Calculated properties

crystal, symmetry, method, E − E(P-62m) [meV/atom]
Ca2In, Cmc21, r²SCAN, 110.8